We ran r²SCAN on Hf₀.₅Zr₀.₅O₂ in the antipolar Pbca structure with a cation-site Ce doping level of 6.25% (clamped to the polar phase's (111) plane at +1% biaxial strain, in its own lowest orientation, one quasi-random Hf15Zr15Ce2O64 cell) (remark: not checked against measurements) and found that its total energy difference with respect to the Pca2_1 ferroelectric film is -5.8 meV per formula unit.
We ran one-shot HSE06 on r2SCAN+rVV10 orbitals and geometries on a free-standing (-111) film of 5 cation layers cut from monoclinic (P21/c) HfO2 (2×1 cell, bare) (remark: not checked against measurements; the k-mesh can miss a band edge) and found that its average ionization potential of the two surfaces is 7.60 eV, its average electron affinity (EA) of the top and bottom surfaces is 2.16 eV and its calculated electronic band gap (counting any surface states) is 5.4 eV.